When orthorhombic VPd [Pnma, #62] is calculated with r²SCAN, the volume per atom is 13.9 Å^3/atom.

When orthorhombic OsOCl₂ [Immm, #71] is calculated with rev-vdW-DF2, the volume per atom is 18.4 Å^3/atom.

When a (11-20)-oriented trigonal Al₄PAsSb₂ surface [P3m1, #156] (thickness t = 4.1 Å) is calculated with optB88-vdW, the ionization potential (IP) is 5.54 eV.

We ran HSE on a (001)-oriented cubic PbF₃ surface [Fm-3m, #225] (thickness t = 9.0 Å) and found that its calculated direct gap Eg,dir is 4.670 eV.

When the (100) surface of LaHfNbN3 [P21/m] (16.7 Å film) is calculated with r2SCAN+SOC, the DOS near EF (about ±0.2 eV) is 0.366 states/eV per atom.

When a substitutional Sn impurity at the Si site in orthorhombic Ge₃Si [Pmmn, #59] (doped with 12.5% tin) is calculated with HSE, the calculated width of the largest electronic gap close to EF is 0.763 eV and the calculated HOMO-LUMO energy gap ΔEHL is 0.763 eV.

We ran HSE on neutral antisite Ag on the Pd sublattice in rhombohedral LaPdAg₂In₄ [R-3m, #166] (periodic cell with 32 atoms) and found that its DOS near EF (about ±0.4 eV) is 0.336 states/eV per atom.

We ran DFT-LDA on a neutral B vacancy in HgB2SnO6 [R-3] (40-atom cell) and found that its total spin moment ms of the cell is 3 μ_B and its maximum site-projected spin moment is 0.798 μ_B.

We ran SevenNet-l3i5 (machine-learned potential) on a substitutional Ag impurity at the Pt site (next to 12 Pt) in cubic Pt₇Pd [Fm-3m, #225] (1/28 substitution) and found that its energy of substitution is 0.19 eV.

When monoclinic Hf₈Co₄Sn₃Sb [Cm, #8] is calculated with r2SCAN+rVV10, the formation energy is -0.39 eV per atom.

When a (001)-oriented tetragonal IrCo₈ surface [I4/mmm, #139] (thickness t = 3.5 Å) is calculated with HSEsol, the E_vac − EF is 4.49 eV.

We ran GGA-PBEsol on tetragonal Cs₄Cl₃Br [I4/mmm, #139] and found that its electron band mass is 0.39 m0.